First-principles data

Compound; Space group; Case; Method; Computed VBM–CBM gap [eV]
MnVPAs; P3m1, trigonal; -; PBE; 0.0
Bi5SbSe6; P3m1, trigonal; +6.75% [1-100]/[0001] shear strain; PBE+D3(BJ); 0.0
Ga6AlSb7; R3, rhombohedral; -; BLYP; 0.0
cubic K2SnBr6; Fm-3m, cubic; -; PBE0@PBE; 2.9